Simulation summary

SrBaAsI (space group R3m), under biaxial strain of +1.6% in the (11-20) plane, other dimensions fixed by LDA → energy relative to the unstrained cell 3.951 meV/atom, mean in-plane stress, positive in tension 1.079 GPa
Mg2BaO3 (space group Immm), +0.8% (100) biaxial strain by rigid-ion Morse (force field) → energy relative to the unstrained cell 0.634 meV/atom, mean in-plane stress, positive in tension 0.955 GPa
ReO3-type WO3, +1.2% (111) biaxial strain by r2SCAN → energy relative to the unstrained cell 3.934 meV/atom, mean in-plane stress, positive in tension 3.828 GPa
BiFrBr6 (space group R-3), +0.75% (11-20) biaxial strain by mBEEF → energy relative to the unstrained cell 0.014 meV/atom, mean in-plane stress, positive in tension 0.112 GPa
2H-WSe2, sheared by +2.4% between the [11-20] and [1-100] axes by rVV10 → energy relative to the unstrained cell 2.636 meV/atom, shear stress 1.633 GPa
zinc-blende CdS (space group F-43m), +2% strain along the [001] axis, no transverse cell relaxation by Stillinger-Weber (force field) → energy relative to the unstrained cell 3.285 meV/atom, uniaxial stress, positive in tension 2.095 GPa
Zn2CdMgO4 (space group I-4m2), +1% (001) biaxial strain by PBEsol → energy relative to the unstrained cell 1.089 meV/atom, mean in-plane stress, positive in tension 2.047 GPa
Bi3SbSe2Te4 (space group R3m), +1.5% uniaxial strain along [1-100] by GFN1-xTB (tight binding) → energy relative to the unstrained cell 0.875 meV/atom, uniaxial stress, positive in tension 0.662 GPa
GaIn5Rh4Ru2 (space group I4mm), under uniaxial strain of +3% in the [110] direction by PET-MAD-S 1.6 (machine-learned potential) → energy relative to the unstrained cell 5.749 meV/atom, uniaxial stress, positive in tension 3.709 GPa
NbAsP (space group C2/m), +2.4% shear strain between [001] and [010] by r2SCAN → energy relative to the unstrained cell 3.280 meV/atom, shear stress 2.552 GPa
In4AlPAs4 (space group Imm2), +3% uniaxial strain along [100] by r2SCAN+D4 → energy relative to the unstrained cell 6.230 meV/atom, uniaxial stress, positive in tension 2.489 GPa
AlGa2P2As (space group P3m1), +1.2% (0001) biaxial strain by PET-MAD-S 1.6 (machine-learned potential) → energy relative to the unstrained cell 3.169 meV/atom, mean in-plane stress, positive in tension 1.968 GPa
orthorhombic In2Ba2O5, +2% (001) biaxial strain by MACE-MPA-0 (machine-learned potential) → energy relative to the unstrained cell 7.207 meV/atom, mean in-plane stress, positive in tension 3.155 GPa
PtBa3O4 (space group I4/mmm), under biaxial strain of +1% in the (001) plane, other dimensions fixed by PET-OMat-S+D3(BJ) (machine-learned potential) → energy relative to the unstrained cell 3.468 meV/atom, mean in-plane stress, positive in tension 2.932 GPa
GaInAsSb (space group P3m1), +1.5% biaxial strain in the (11-20) plane by PBE0+SOC → energy relative to the unstrained cell 5.050 meV/atom, mean in-plane stress, positive in tension 1.774 GPa
TaLa2NaO6 (space group P2_1/c), -2.4% (010) biaxial strain by r2SCAN → energy relative to the unstrained cell 9.347 meV/atom, mean in-plane stress, positive in tension -4.647 GPa
PbGe8Si3 (space group P3m1), +0.75% shear strain between [1-100] and [11-20] by vdW-DF → energy relative to the unstrained cell 0.074 meV/atom, shear stress 0.198 GPa
Zr2Cu4Se3S3 (space group Cm), -1.5% (001) biaxial strain by PBEsol → energy relative to the unstrained cell 2.834 meV/atom, mean in-plane stress, positive in tension -1.604 GPa
Nb2Ta2AsN3 (space group Pmm2), +1.6% (001) biaxial strain by r2SCAN → energy relative to the unstrained cell 11.30 meV/atom, mean in-plane stress, positive in tension 8.901 GPa
zinc-blende GaSb, under biaxial strain of +2.4% in the (111) plane, other dimensions fixed by r2SCAN → energy relative to the unstrained cell 13.02 meV/atom, mean in-plane stress, positive in tension 2.809 GPa
OsGa3 (space group P42/mnm), +2.4% biaxial strain in the (001) plane by r2SCAN → energy relative to the unstrained cell 14.17 meV/atom, mean in-plane stress, positive in tension 5.114 GPa
Sn2Au (space group Pnnm), +4.5% (010) biaxial strain by HSE06 (remark: doubtful) → energy relative to the unstrained cell 28.30 meV/atom
AlGaIn3Sb5 (space group R3m), sheared by +4.5% between the [0001] and [1-100] axes by PBEsol → energy relative to the unstrained cell 4.074 meV/atom, shear stress 0.892 GPa
hexagonal InN, sheared by +4.5% between the [1-100] and [0001] axes by PET-OMAD-S (machine-learned potential) → energy relative to the unstrained cell 4.365 meV/atom, shear stress 2.009 GPa